DFT results

According to HSE06, antimony incorporated on the tin sublattice (Sb_Sn) in K3PaSn2S6 [No. 12] has a charge-state transition level (0/+) referenced to the VBM of 1.17 eV and a donor ionization energy (0/+) of 0.89 eV.